r2SCAN meta-GGA predicts that C14 YMg2 [P63/mmc] has a bulk modulus B of 45 GPa.

HSE06 hybrid DFT gives MoZnN2 [R3m] a computed minimum vertical gap between the valence and conduction bands of 2.48 eV.

HSE06 hybrid DFT predicts that stannite ZnCu2SiTe4 [I-42m] has a computed minimum vertical gap between the valence and conduction bands of 1.11 eV. As measured, it has a band gap of 1.47 eV (stannite, 300 K, direct).

DFT (PBEsol) gives ScSmRb2Te4 [R-3m] a volume of 35 Å³ per atom.